Simulation summary

Calculations on dissociation of adsorbed SiH2SiH2 into 2 adsorbed SiH2 on the Si-terminated TaSi2(10-12) surface with harmonic transition-state theory on r2SCAN+rVV10//rev-vdW-DF2 (remark: the same calculation in rev-vdW-DF2 missed its lab check on barriers) yield a log10 of the backward rate constant in site⁻¹ s⁻¹ at 300 °C and unit coverages of 8.9. Calculations on CH3N(CH2)CHCHN(CH2)CH2 on Ni-terminated delta-Ni2Si(100) (axes b < a < c) with r2SCAN+rVV10//rev-vdW-DF2 (remark: the same calculation in rev-vdW-DF2 missed its lab check) yield a formation energy (gas-phase references: CH4, NH3, H2) of 6.70 eV. With r²SCAN, we obtain for the 28 Zn atoms in amorphous oxide with a metal composition of In:Ga:Zn = 2:1:2 (non-defective cell, melt-quench realization 3) (remark: such values missed their lab check; a learned potential made the glass) a mean absolute ⁶⁷Zn quadrupolar coupling constant C_Q over all sites of 19.5 MHz, an average absolute nuclear quadrupole coupling constant (C_Q) of ⁶⁷Zn for the 19 sites with 4-fold oxygen coordination of 20.3 MHz and an average absolute nuclear quadrupole coupling constant (C_Q) of ⁶⁷Zn for the 8 sites with 5-fold oxygen coordination of 18.3 MHz. With r²SCAN, we obtain for an O atom (bonded to 2 In and 1 Ga; 3.74 Å from the defect) at an O vacancy holding one H (charge +1; as H on metal; the missing O was bonded to 3 In and 1 Zn; nearest metals In at 2.1 Å, In at 2.3 Å, Zn at 2.4 Å, In at 2.7 Å and Zn at 3.1 Å) in amorphous In-Ga-Zn oxide (In:Ga:Zn = 4:2:3) (remark: such values missed their lab check; a learned potential made the glass) a ¹⁷O quadrupole coupling C_Q (eQV_zz/h) of 5.07 MHz and an asymmetry parameter of the nuclear quadrupole interaction of 0.06. Calculations on a Zn atom (bonded to 4 O; 3.75 Å from the defect) at interstitial H (charge -1; as H on metal; nearest metals Ga at 1.6 Å, In at 2.2 Å, Zn at 2.5 Å, In at 3.4 Å and Ga at 3.5 Å) in amorphous In-Ga-Zn oxide (In:Ga:Zn = 1:1:4) with LAK on r2SCAN geometries (remark: such values missed their lab check; a learned potential made the glass; usually not the lowest form at this charge; includes a lasting rearrangement of the glass; the sign means little, as η is near 1) yield a ⁶⁷Zn quadrupolar coupling constant C_Q of 15.9 MHz. With HSE06 on r2SCAN+rVV10 geometries, we obtain for polar orthorhombic (Pca21) ZrO2 with Mg on 3.12% of the cation sites and compensating vacancies on 1.56% of the O sites ((111) film at -1% biaxial strain, one quasi-random Zr31MgO63 cell, uniform polarization reversal with the polar and spacer layers swapping roles) a calculated energy gap (at the transition state) of 5.3 eV. With r2SCAN+rVV10, we obtain for an antiparallel PtS2 bilayer undergoing an interlayer translation from the AbC AcB to the AbC BaC registry (biaxially strained by -4%, stacking written from the bottom layer up, anion sites capitalized) (remark: this method missed its lab check) a shear domain wall width (Frenkel-Kontorova model) of 3.53 nm. With r2SCAN+rVV10, we obtain for the ligand transfer F* + GaCl3 → Cl* + GaFCl2, which hands Cl to a top Zn atom (originally bonded to 4 F and 1 O) on fluorinated wurtzite ZnO(10-10), with 11.9 F per nm² (1.34 nm² cell) (remark: a surface atom is also pulled from its site; other bonds change too; the product has a lower form; the surface is metastable, as it has a lower form) a length of the Cl–Zn bond formed in the reaction, in the product geometry of 2.22 Å. With r2SCAN+rVV10, we obtain for vacancy-compensated Gd-doped Pca2₁ ZrO2, Gd on 6.25% of cation sites and vacancies on 1.56% of O sites ((001) film biaxially strained by +1%, one Zr30Gd2O63 SQS, P reversal in 32 f.u., lowest path found, path unconstrained) (remark: 4f levels left out) a volume per cation site at the transition state of 34.88 Å³ and a calculated energy gap (at the transition state) of 4.4 eV. With r2SCAN+rVV10, we obtain for monoclinic (P21/c) Hf0.5Zr0.5O2 with Sn on 6.25% of the cation sites and uncompensated vacancies on 3.12% of the O sites (stress-free, one quasi-random Hf15Zr15Sn2O62 cell) an effective coordination number of oxygen of 3.4 and a mean bond length of oxygen atoms of 2.132 Å. With r2SCAN ΔSCF on r2SCAN+rVV10 geometries, we obtain for a Cl atom (bonded to Al; one of 3 alike) of intact adsorbed AlCl3 on α-cristobalite-type SiO2(101) with 4.9 CH3/nm² attached to surface silicon atoms (surface coverage 0.61 nm⁻²) (remark: its lab check passed, but had no case like this) a Cl 2p3/2 binding energy (referenced to the vacuum level of the adsorbate-free surface, calibrated to one measured line) of 203.96 eV. Calculations on interstitial H in amorphous In-Ga-Zn-O with an In:Ga:Zn atomic ratio of 1:4:1 (174-atom cell, configuration 1, Fermi energy at the conduction band edge, ½H2 reference) with HSE06 (remark: a learned potential made the glass; not checked against measurements) yield a site-minimum formation energy, charge +1 of -0.64 eV and a most-stable-site formation energy (charge -1, only hydridic H counted at -1) of -0.04 eV. With HSE06 on r2SCAN+rVV10 geometries, we obtain for Mn-doped m-ZrO2 (P21/c), 6.25 cat% Mn, with 3.12% compensating O vacancies (fully relaxed, single Zr30Mn2O62 SQS) (remark: not checked against measurements) an energy above the polar orthorhombic phase (Pca2_1) of -62.8 meV per formula unit. With r2SCAN+rVV10, we obtain for the reaction Si2H6(g) → SiH3* + SiH3* (dissociative adsorption; SiH3 goes to the P atom and SiH3 to the Si atom) at the two atoms of one dimer (bare Si and bare P) on otherwise H-covered Si(001)-2×1 (2.36 nm² cell) a product-state bond length of the newly formed Si–P bond of 2.25 Å and a Si–Si distance for the bond formed in the reaction, in the product of 2.34 Å. Calculations on the loss of one N atom from adsorbed N2O to the Ru(0001) surface, leaving NO* and N* with rev-vdW-DF2 yield a N–N distance at the transition state (breaking bond) of 1.62 Å, a rigid-slab imaginary frequency at the first-order saddle point, given as a positive number of 340 cm-1, a total net Bader charge of the adsorbed species in the TS geometry of -1.18 e and an E_ZPE(TS) − E_ZPE(IS) of -0.02 eV. With optB88-vdW//rev-vdW-DF2, we obtain for dissociation of adsorbed CH3I into adsorbed CH3 and an adsorbed I atom on Si-terminated IrSi(011) (axes b < a < c) (remark: the same calculation in rev-vdW-DF2 missed its lab check) a transition-state energy relative to the adsorbed reactant of 0.56 eV and a transition-state energy relative to the gas-phase reactant of -0.10 eV.